Simulation summary

1. Mg₃Ir₂RhSn₃ [P6̄2m]: PET-OMAD-S (machine-learned potential) formation energy from the elements -0.42 eV/atom